Simulation summary

Crystal	Case	Functional	Remark	log10 K_assoc at T = 25 °C
ligand-exchange equilibrium [Cu(H2O)6]²⁺ + C6H15NO3 ⇌ [Cu(C6H15NO3)(H2O)]²⁺ + 5 H2O in water	ligand, in any protonation state: triethanolamine	PBE0-D3(BJ)/SMD//B3LYP-D4 with no outer waters	the same calculation in ωB97M-V/SMD missed its lab check; the method's mean absolute error on like measurements is 10.0 log units; a structure keeps a stray imaginary mode	15.2
aqueous complex formation ([VO(H2O)5]^2+ + C4H4O6^2- = [VO(C4H4O6)(H2O)3] + 2 H2O)	ligand, in any protonation state: L-tartrate	PBE0-D3(BJ)/SMD//B3LYP-D4 with no outer waters	the same calculation in ωB97M-V/SMD missed its lab check; the method's mean absolute error on like measurements is 10.0 log units	17.1
Cl⁻ binding to [GeCl(H2O)2]⁺ in water (giving [GeCl2(H2O)] + H2O)	-	PBE0-D3(BJ)/SMD//B3LYP-D4 with 12 explicit outer waters	the same calculation in ωB97M-V/SMD missed its lab check; the method's mean absolute error on like measurements is 3.3 log units	-0.7
reaction [Sn(C2O4)(H2O)2] + C2O4²⁻ ⇌ [Sn(C2O4)2]²⁻ + 2 H2O in aqueous solution	ligand, in any protonation state: oxalate	PBE0-D3(BJ)/SMD//B3LYP-D4 with no outer waters	the same calculation in ωB97M-V/SMD missed its lab check; the method's mean absolute error on like measurements is 10.0 log units	12.2